r2SCAN gives an O atom (neighbours Ga at 1.84 Å (which has 4 O), Ga at 1.88 Å (4 O), In at 2.24 Å (6 O); 3.07 Å from the defect) at an O vacancy holding one H (charge -1; as H on metal; the missing O was bonded to 1 In and 2 Zn; nearest metals Zn at 1.9 Å, In at 2.4 Å, Zn at 2.8 Å, Ga at 3.2 Å and Ga at 3.4 Å) in a-InGaZnO₄ at a low density of 5.24 g/cm³ (remark: not checked against measurements; a learned potential made the glass; metals trap two of the electrons, and in HSE06 such forms are almost never as stable as charge +1; without the cell's charged background, about 0.2 eV higher per unit of positive charge; with the core hole its sign may differ) an initial-state contribution to the O 1s binding energy shift from the average over O atoms in the defect-free film of 0.27 eV and an O 1s binding energy shift in the initial-state approximation, relative to the same atom without the defect of -0.60 eV.